Calculated properties

Crystal	Symmetry	Case	Functional	Remark	Result
decomposition of adsorbed Ti(NH)F₄ to adsorbed TiF₄ and adsorbed NH on N/Ti-terminated TiN(100)	-	-	rev-vdW-DF2	this method puts whole depositions too far uphill	reaction energy (each species adsorbed separately) 0.85 eV
NiAl	Pm-3m	free-standing 1.82 nm thick (110) film, 9 atomic layers, with 8.6 F atoms/nm² adsorbed in an ordered layer on the top face, 300 K, current along [001]	DFT (r2SCAN)	not checked against measurements	ballistic conductance per width (Fermi level shifted by -0.2 eV) 19.3 G₀/nm; ballistic conductance per width (Fermi level shifted by -0.1 eV) 20.6 G₀/nm; ballistic conductance per width (Fermi level shifted by +0.1 eV) 20.7 G₀/nm; ballistic conductance per width (Fermi level shifted by +0.2 eV) 20.0 G₀/nm
amorphous Al₂O₃ with 7.2 OH/nm²	-	reaction O-H* + AlMe2(OiPr) → O-AlMe(OiPr)* + CH4 (AlMe2(OiPr) = isopropoxodimethylaluminium), 1.11 nm² cell	ωB97M-V//r²SCAN+rVV10	not checked against measurements; one patch of a glass that a learned potential made; the slab has a lower form	reaction energy (from the separated reactants to the adsorbed products) -3.40 eV; reaction energy (from the separated reactants to the separated products) -3.25 eV; desorption energy of the gaseous product 0.14 eV
amorphous Ga-Zn-O with Ga:Zn = 1:1	-	O atom (bonded to 2 Ga and 1 Zn at 1.86 to 1.96 Å) (the higher in coupling of 2 such), defect-free, quenched sample 1	DFT (r2SCAN)	such values missed their lab check; a learned potential made the glass	quadrupole coupling C_Q of ¹⁷O 6.50 MHz; field-gradient asymmetry η 0.39
amorphous oxide with a metal composition of In:Ga:Zn = 1:2:1	-	Ga atom (bonded to 5 O; 3.67 Å from the defect) at an O vacancy (charge +2; the missing O was bonded to 1 Ga and 3 Zn; nearest metals Zn at 2.2 Å, Zn at 2.4 Å, Ga at 2.7 Å, Zn at 2.9 Å and In at 3.5 Å)	DFT (r2SCAN)	such values missed their lab check; a learned potential made the glass	quadrupole coupling C_Q of ⁷¹Ga -10.4 MHz; field-gradient asymmetry η 0.78
the gas-phase reaction RuCpEt(CO)2 + NH3 → RuEt(NH2)(CO)2 + CpH	-	-	transition-state theory on ωB97M-V	not checked against measurements; the saddle lies below the separated products; the barrier from the reactants' complex may be much higher	log10 of the rate per molecule in s⁻¹ under 100 Pa of the co-reactant (200 °C) -17.5; log10 of the rate per molecule in s⁻¹ under 100 Pa of the co-reactant (300 °C) -14.0; log10 of the rate per molecule in s⁻¹ under 100 Pa of the co-reactant (400 °C) -11.6
TaI₅	Pnma	-	rev-vdW-DF2	-	volume 39.3 Å³ per atom
hydrogen interstitial near the heterointerface of an amorphous HfO₂ film on amorphous Al₂O₃	-	0.8 Å into the amorphous Al2O3 from interface 2, bonded to 1 O at charge +1, bonded to 2 Hf at charge -1	TASK	one site in one model; the H stays a proton, with its electrons on the stack's own atoms; not converged with the cell's size; a charge may be bound only by the small cell; its depth differs with its charge; the same calculation in HSE06 missed its lab check	effective correlation energy U (charge 0) -3.57 eV
intermediate in the aqueous oxidation of the Si-Ge bond of SiF3-GeH3 (a cluster model of SiGe) by peracetic acid	-	3 further explicit waters, etchant at 1 mol/L, multistep oxidation; at this point: adduct	ωB97M-V/SMD//B3LYP-D4	-	Si-Ge Wiberg bond order (bond to the leaving group) 0.85; intrinsic atomic orbital charge on the central Si 1.68 e; intrinsic atomic orbital charge on the leaving Ge 0.12 e; Si-O Wiberg bond order (new bond) 0.50
LaSi2	I41/amd	La on Si's site paired with one Si vacancy	r²SCAN + transition-state theory with r²SCAN vibrations	this method missed its lab check on diffusion in compounds; uses lower magnetic states in which it wasn't relaxed	log10 of the defect's own diffusion coefficient in cm²/s at 300 °C (along c) -23.1
clean GaN (112̄0) facet	-	reaction Mg (adatom) + Ga (top layer) → Mg (top layer) + Ga (adatom) (an adatom's exchange into the top layer), 1.14 nm² cell	HSE06-D3(BJ)//r²SCAN+rVV10	not checked against measurements	activation barrier 0.71 eV; reverse barrier 1.45 eV
beta-Ga₂O₃	C2/m	Cr-for-Ga substitution, charge +2, spin 1/2, on the Ga site with 4 O at a mean 1.84 Å, about Cs symmetry	r²SCAN on HSE06 geometries	-	net spin on all the Cr atoms 0.98 electrons; net spin on all the Ga atoms 0.03 electrons; net spin on all the O atoms -0.01 electrons